DFT results

compound, symmetry, case, functional, result
YFe2Si2, I4/mmm, +2% biaxial strain parallel to (001), DFT (LDA), "near-Fermi-level density of states (DOS, window half-width ≈ 0.2 eV) 0.802 states/eV per atom"
Eu2AgCuP2, P-6m2, -, MACE-MPA-0 (machine-learned potential), lowest zone-center optical phonon frequency (negative if imaginary) 62.86 cm-1